formula, symmetry, case, method, remark, result
Sr4Te3, R-3m, -1.6% axial strain in the [1-100] direction, r2SCAN+D3(BJ)-ATM, -, volume per atom 40 Å^3/atom
O2BrF, Cc, at p = 1 GPa, r2SCAN+D3(BJ), -, theoretical minimum direct energy gap 2.893 eV
Pb2SnSiP4, I-4, -, HSE06, without LO-TO splitting, ω_max(Γ) 476 cm-1
Bi2ZrTi3P2, P-6m2, at p = 2.5 GPa, r²SCAN, -, average DOS within approximately ±0.4 eV of the Fermi level 0.469 states/eV per atom
PbZr2P, P6_3/mmc, -, HSE06, "doubtful: the average over energy may be far from the value at the Fermi level itself, and can even change the other way", average DOS within approximately ±0.2 eV of the Fermi level 0.561 states/eV per atom
Al2CuAgS4, I-42m, +0.5% (001) biaxial strain, HSE06, -, theoretical Eg 2.6 eV
Sn4HfS4Se6, P3m1, -1% (0001) biaxial strain, SevenNet-0+D3(BJ) (machine-learned potential), -, total energy per atom referenced to zero strain 1.778 meV/atom; mean in-plane stress (negative in compression) -1.218 GPa
MnLa2CdO6, R-3, -, HISS, -, largest atomic spin magnetic moment 2.793 μ_B